Within mBEEF, HfZrN₂ (P6̄m2) is found to have an electronic density of states near the Fermi level (within about 0.4 eV) of 0.246 states/eV per atom.

Within LDA, the (100) surface of YNiGe₃ (Cmmm) (t_film = 8.1 Å) is found to have an electronic density of states near the Fermi level (within about 0.2 eV) of 0.505 states/eV per atom.

Within GGA-PBEsol, the (001) surface of Hf₄S (P2/c) (t_film = 8.6 Å) is found to have an electron work function of 3.32 eV.

NbPtGe (Pnma) was studied in r²SCAN, where its E_form equals -0.58 eV per atom.

The (110) surface of MnFeAl₂ (Fm3̄m) (t_film = 4.1 Å) was studied in LDA, where its magnetization M equals 1.20 μB/atom.

Within WC, the (110) surface of MgSc2Hf (P4/mmm) (4.5 Å film) (remark: doubtful: it includes the strain energy of another functional's geometry) is found to have a γ_surf of 1.34 J/m2.

Within r²SCAN, Cl substituting for Se (next to 1 Hg and 3 Mg) in MgHgSe2 (Pmn21) (1 in 16) is found to have a calculated widest gap in the density of states around E_F of 0.759 eV and a calculated E_gap (HOMO-LUMO) of 0.000 eV.

Ru replacing Si (site 2 of 3) in moissanite-6H (SiC) (1/24 substitution) was studied in mBEEF, where its calculated widest gap in the density of states around E_F equals 0.929 eV and its calculated E_gap (HOMO-LUMO) equals 0.929 eV. In the lab, undoped SiC (6H, P63mc) shows a band gap of 3.0 eV (indirect).

Hf replacing Sc in Sc₂In₂AlN₅ (R3̄m) (1/8 substitution) was studied in SCAN+rVV10 (remark: doubtful: it includes the strain energy of another functional's geometry), where its energy of substitution equals 0.95 eV.

Within HSE, a neutral H interstitial in PdCuTe₄ (P2/m) (simulation box of 24 atoms) is found to have an electronic density of states near the Fermi level (within about 0.4 eV) of 0.425 states/eV per atom.

A sheet of InSbSe3 (Cmc21) (2 layers) was studied in rVV10, where its conduction-band effective mass equals 0.38 m_0.

Within LAK, the (110) surface of GaTaO4 (Pnc2) (8.5 Å film) is found to have a valence band maximum below the vacuum level of 8.69 eV.

P replacing N (6-fold site) in ZnHfN₂ (P3m1) (1/18 substitution) was studied in vdW-DF, where its calculated widest gap in the density of states around E_F equals 1.976 eV and its calculated E_gap (HOMO-LUMO) equals 1.976 eV.

Within HSE, CaMnOS (Cmc2₁) (remark: not the ground state) is found to have a largest on-site spin moment of 4.153 Bohr magnetons.

Within GGA-PBEsol, TiPt2 (Immm) is found to have a transverse elastic wave velocity in the polycrystal of 2.402 km s⁻¹ and a Debye temperature (elastic) of 325.5 K.

Fe₂Co₅Ni₄Pd (C2/m) was studied in HSE (remark: doubtful: the cells may be in different spin or electronic states, so their differences needn't come from the stated change), where its magnetization M equals 1.59 μB/atom.